DFT results

1. TiTaSiGe (space group Pmn2₁, No. 31): PET-OMat-S (machine-learned potential) volume 16.2 Å^3/atom
2. 4H-SiC (space group P63mc), started as P63mc (form 1): r²SCANh calculated direct band gap 4.423 eV; vs observed: SiC (3C, F-43m): smallest direct gap 6.0 eV (298 K)